First-principles data

Within rev-vdW-DF2, rhombohedral Cd3ZnSSe3 [R3m] is found to have an elastic constant C33 of 82.19 GPa, an elastic constant C44 of 14.00 GPa, a Poisson's ratio (Hill average) of 0.359, a longitudinal speed of sound in a polycrystal of 3.771 km/s, a transverse speed of sound in a polycrystal of 1.768 km/s and an elastic Debye temperature of 197.4 K.